Simulation summary

orthorhombic Ti₃C₂N(001) slab in Immm, slab: large / the study of adsorption in BEEF-vdW (on RPBE's structures) / spread of the adsorption energy of H over BEEF-vdW's ensemble 0.11 eV
Co2Ni7 in P-31m / DFT (r2SCAN) / magnetic moment 1.0 μB/atom
rhombohedral GaCr(BO₃)₂ in R3̄ / hybrid DFT (HSE06) / calculated band gap 5.1 eV
monoclinic ordered TbGa₀.₅Al₀.₅O₃ in P2₁/c / hybrid DFT (HSE06) / static dielectric constant 17